* trigonal SnAu$_{3}$Ag$_{7}$ (P3m1): r²SCAN bare conduction-electron plasma energy E$_{p}$ 5.36 eV, minimum principal-axis bare plasma energy ħω_p,min 4.95 eV, plasmonic FOM (−Re ε/Im ε) at 633 nm 1.9, α$_{s}$ (opaque sample) 22 %, VLT (10 nm film) 40 %, width of the hyperbolic region 0.00 eV
* triclinic C$_{6}$H$_{6}$ClCuNO$_{3}$ (P-1): r2SCAN+rVV10 elastic constant C$_{45}$ 7.5 GPa, elastic constant C$_{46}$ -9.6 GPa, elastic constant C$_{56}$ -1.0 GPa
* Co2P3O10 (P21/m): r2SCAN+U Bader volume averaged over Co sites 8.4 Å3, Bader volume averaged over P sites 2.8 Å3, Bader volume averaged over O sites 14.4 Å3
* monoclinic Co$_{2}$NiSiO$_{4}$ (Cm): r2SCAN+U conduction-band density-of-states effective mass 0.35 m0, N$_{C}$ (300 K) 5.2e+18 cm^-3, gap to the next-higher conduction band in the same spin channel 3.88 eV, energy of the opposite-spin conduction band minimum above the CBM 0.89 eV, m$_{h}$* 3.2 m0, hole density-of-states effective mass 3.2 m0
* tetragonal C$_{16}$H$_{12}$O$_{4}$Sn (P-42$_{1}$c): r2SCAN+rVV10 Bader volume averaged over Sn sites 18.9 Å3, Bader volume averaged over H sites 6.2 Å3, Bader volume averaged over C sites 12.3 Å3, Bader volume averaged over O sites 15.2 Å3
* monoclinic Sr$_{2}$CmRuO$_{6}$ (P2$_{1}$/c): r²SCAN Bader volume averaged over Sr sites 16.6 Å3, mean atomic basin volume of curium from Bader analysis 16.2 Å3, Bader volume averaged over Ru sites 9.9 Å3, Bader volume averaged over O sites 13.6 Å3
* triclinic C$_{18}$H$_{22}$CuN$_{4}$O$_{6}$ (P-1): r2SCAN+rVV10 volume magnetization μ$_{0M}$ 0.025 T
* Ba2Zn15Ga2 (R-3m): r²SCAN Im ε$_{inter}$ at ħω = 0.5 eV 101, Im ε$_{inter}$ at ħω = 0.75 eV 83, Im ε$_{inter}$ at ħω = 1 eV 66, Im ε$_{inter}$ at ħω = 1.25 eV 57, Im ε$_{inter}$ at ħω = 1.5 eV 55, Im ε$_{inter}$ at ħω = 2 eV 38
* monoclinic BeCs$_{4}$H$_{6}$ (Cm): r2SCAN+rVV10 energy above the ground-state hull 60 meV atom⁻¹, cohesive energy 2.22 eV per atom, mass density 3.40 g/cm³
* tetragonal Ir$_{2}$RhHf (P4/mmm): r²SCAN n(Hf 5d) per atom summed over filled states 3.0, centre of gravity of the occupied Hf 5d states with respect to the Fermi energy -3.15 eV, n(Rh 4d) per atom summed over filled states 8.2, centre of gravity of the occupied Rh 4d states with respect to the Fermi energy -2.74 eV, n(Ir 5d) per atom summed over filled states 7.9, centre of gravity of the occupied Ir 5d states with respect to the Fermi energy -2.96 eV
* monoclinic Pt$_{3}$LaBa$_{4}$O$_{12}$ (C2/m): r²SCAN calculated band gap including spin-orbit coupling 0.00 eV
* monoclinic AuIrCa$_{4}$ (C2/c): r²SCAN width of the hyperbolic region 0.00 eV, mean imaginary dielectric constant ε₂ due to interband transitions at wavelengths of 800 to 2500 nm 33
* tetragonal Mo$_{4}$GaLi$_{2}$Rb$_{3}$O$_{16}$ (I-42d): r²SCAN Bader volume averaged over Rb sites 25.5 Å3, Bader volume averaged over Li sites 3.0 Å3, Bader volume averaged over Ga sites 8.8 Å3, Bader volume averaged over Mo sites 11.0 Å3, Bader volume averaged over O sites 17.5 Å3
* rhombohedral HfNp$_{3}$Rb$_{2}$O$_{12}$ (R-3m): HSE06 calculated E$_{gap}$ 3.46 eV
* monoclinic FeRbS$_{2}$ (C2/c): r2SCAN+rVV10 elastic constant C$_{11}$ 36.7 GPa, elastic constant C$_{12}$ 13.9 GPa, elastic constant C$_{13}$ 15.6 GPa, elastic constant C$_{22}$ 33.7 GPa, elastic constant C$_{23}$ 8.4 GPa, elastic constant C$_{33}$ 70.6 GPa
* cubic IrMnCrGe (F-43m): r2SCAN + spin-orbit coupling spin part of the magnetisation 0.35 T
* monoclinic SmPmRb$_{2}$Te$_{4}$ (P2/m): r2SCAN+rVV10 mean net atomic charge of Rb from Bader analysis 0.78 e, mean net atomic charge of Pm from Bader analysis 1.78 e, mean net atomic charge of Sm from Bader analysis 1.79 e, mean net atomic charge of Te from Bader analysis -1.28 e
* Tl2VBr4F2 (I4/mmm): r2SCAN+U+rVV10 Bader volume averaged over Tl sites 29.6 Å3, Bader volume averaged over V sites 8.3 Å3, Bader volume averaged over Br sites 33.2 Å3, Bader volume averaged over F sites 16.4 Å3
* orthorhombic CsVO$_{5}$P (P2$_{1}$2$_{1}$2$_{1}$): r2SCAN+U V quadrupolar coupling constant C$_{Q}$ (absolute value) 10.1 MHz, maximum vanadium nuclear quadrupole resonance (NQR) frequency 2.17 MHz, zz component of the P electric-field-gradient tensor in its principal axis system 1.46 ×10²¹ V/m², P-site field-gradient asymmetry parameter 0.07
* rhombohedral PuBaO$_{2}$ (R-3m): r2SCAN+U Im ε$_{inter}$ at ħω = 0.5 eV 26, Im ε$_{inter}$ at ħω = 0.75 eV 18, Im ε$_{inter}$ at ħω = 1 eV 13, Im ε$_{inter}$ at ħω = 1.25 eV 9.9, Im ε$_{inter}$ at ħω = 1.5 eV 8.9, Im ε$_{inter}$ at ħω = 2 eV 4.2
* monoclinic Sn$_{2}$CaRb$_{2}$Se$_{4}$ (C2/m): r2SCAN+rVV10 Bader volume averaged over Rb sites 28.5 Å3, Bader volume averaged over Ca sites 14.1 Å3, Bader volume averaged over Sn sites 25.4 Å3, Bader volume averaged over Se sites 39.8 Å3
* monoclinic HgCsAsO$_{4}$ (P2$_{1}$/m): HSE06 calculated minimum direct band gap 3.28 eV, calculated band gap including spin-orbit coupling 3.21 eV, calculated lowest direct bandgap including spin-orbit interaction 3.25 eV
* tetragonal GaMg$_{2}$CuS$_{4}$ (I-42m): GW (G₀W₀@r2SCAN) VBM quasiparticle weight Z 0.71, quasiparticle renormalization factor Z at the CBM 0.80
* hexagonal Tb$_{5}$Si$_{3}$B (P6$_{3}$/mcm): r²SCAN Bader volume averaged over Tb sites 18.2 Å3, Bader volume averaged over Si sites 31.4 Å3, Bader volume averaged over B sites 18.5 Å3